Within transition-state theory on r²SCAN+rVV10, a single Pt adatom on the Al(110) surface (remark: this method missed its lab check on barriers; the adatom is metastable, as it's lower once it enters or rearranges the surface; the prefactor is assumed, and may be tenfold off) is found to have a k_ex per path, adatom ↔ surface atom (T = 25 °C) of 700 s⁻¹, a k_ex per path, adatom ↔ surface atom (T = 100 °C) of 56000 s⁻¹, a k_ex per path, adatom ↔ surface atom (T = 250 °C) of 8.1e+06 s⁻¹ and a k_ex per path, adatom ↔ surface atom (T = 400 °C) of 1.3e+08 s⁻¹.

a single Ta adatom on Cu(100) under 3% of biaxial compression was studied in transition-state theory on r²SCAN+rVV10 (remark: not checked against measurements; functionals disagree on its spin; the prefactor is assumed, and may be tenfold off), where its k_ex per path, adatom ↔ surface atom (T = 25 °C) equals 4.6 s⁻¹, its k_ex per path, adatom ↔ surface atom (T = 100 °C) equals 1100 s⁻¹, its k_ex per path, adatom ↔ surface atom (T = 250 °C) equals 530000 s⁻¹ and its k_ex per path, adatom ↔ surface atom (T = 400 °C) equals 1.6e+07 s⁻¹.

a single W adatom on Mo(110) with Ag in a quarter of its top layer was studied in transition-state theory on RPBE with r²SCAN+rVV10's prefactor (remark: not checked against measurements; the adatom is metastable, as it's lower once it enters or rearranges the surface; the added element's arrangement is assumed; the prefactor is assumed, and may be tenfold off), where its k_ex per path, adatom ↔ surface atom (T = 25 °C) equals 3.6e-12 s⁻¹, its k_ex per path, adatom ↔ surface atom (T = 100 °C) equals 2.2e-07 s⁻¹, its k_ex per path, adatom ↔ surface atom (T = 250 °C) equals 0.064 s⁻¹ and its k_ex per path, adatom ↔ surface atom (T = 400 °C) equals 68 s⁻¹.

Within transition-state theory on RPBE with PBEsol's prefactor, a lone Co adatom on the Ti-alloyed Ta(110) surface, with Ti in 25% of top-layer sites (remark: not checked against measurements; functionals disagree on its spin; the added element's arrangement is assumed; the prefactor is assumed, and may be tenfold off) is found to have a k_ex per path, adatom ↔ surface atom (T = 25 °C) of 2.7e-10 s⁻¹, a k_ex per path, adatom ↔ surface atom (T = 100 °C) of 6.6e-06 s⁻¹, a k_ex per path, adatom ↔ surface atom (T = 250 °C) of 0.66 s⁻¹ and a k_ex per path, adatom ↔ surface atom (T = 400 °C) of 390 s⁻¹.

a single Si adatom on the Ag(110) surface was studied in transition-state theory on r²SCAN+rVV10 (remark: this method missed its lab check on barriers; the prefactor is assumed, and may be tenfold off), where its k_ex per path, adatom ↔ surface atom (T = 25 °C) equals 5.6e+07 s⁻¹, its k_ex per path, adatom ↔ surface atom (T = 100 °C) equals 5.2e+08 s⁻¹, its k_ex per path, adatom ↔ surface atom (T = 250 °C) equals 6.6e+09 s⁻¹ and its k_ex per path, adatom ↔ surface atom (T = 400 °C) equals 2.7e+10 s⁻¹.

Within transition-state theory on PBEsol, a single Ni adatom on the Ir(110) surface (remark: the same calculation in r2SCAN+rVV10 missed its lab check on barriers; the prefactor is assumed, and may be tenfold off) is found to have a k_ex per path, adatom ↔ surface atom (T = 25 °C) of 9.7e-12 s⁻¹, a k_ex per path, adatom ↔ surface atom (T = 100 °C) of 4.7e-07 s⁻¹, a k_ex per path, adatom ↔ surface atom (T = 250 °C) of 0.10 s⁻¹ and a k_ex per path, adatom ↔ surface atom (T = 400 °C) of 92 s⁻¹.

a single Ni adatom on Au(111) under 3% of biaxial tension was studied in transition-state theory on PBEsol with r²SCAN+rVV10's prefactor (remark: not checked against measurements; functionals disagree on its spin; the prefactor is assumed, and may be tenfold off), where its k_ex per path, adatom ↔ surface atom (T = 25 °C) equals 1.4e+08 s⁻¹, its k_ex per path, adatom ↔ surface atom (T = 100 °C) equals 1.1e+09 s⁻¹, its k_ex per path, adatom ↔ surface atom (T = 250 °C) equals 1.1e+10 s⁻¹ and its k_ex per path, adatom ↔ surface atom (T = 400 °C) equals 4.2e+10 s⁻¹.

Within transition-state theory on RPBE with PBEsol's prefactor, a single Au adatom on the Pd(100) surface (remark: the same calculation in r2SCAN+rVV10 missed its lab check on barriers; the slab's magnetism may be an artefact; the prefactor is assumed, and may be tenfold off) is found to have a k_ex per path, adatom ↔ surface atom (T = 25 °C) of 0.0056 s⁻¹, a k_ex per path, adatom ↔ surface atom (T = 100 °C) of 4.7 s⁻¹, a k_ex per path, adatom ↔ surface atom (T = 250 °C) of 10000 s⁻¹ and a k_ex per path, adatom ↔ surface atom (T = 400 °C) of 740000 s⁻¹.

W adatom (single) on W(110), top layer W_3Ir in composition was studied in transition-state theory on PBEsol with r²SCAN+rVV10's prefactor (remark: not checked against measurements; the added element's arrangement is assumed; the prefactor is assumed, and may be tenfold off), where its k_ex per path, adatom ↔ surface atom (T = 25 °C) equals 9e-20 s⁻¹, its k_ex per path, adatom ↔ surface atom (T = 100 °C) equals 1.9e-13 s⁻¹, its k_ex per path, adatom ↔ surface atom (T = 250 °C) equals 3.1e-06 s⁻¹ and its k_ex per path, adatom ↔ surface atom (T = 400 °C) equals 0.031 s⁻¹.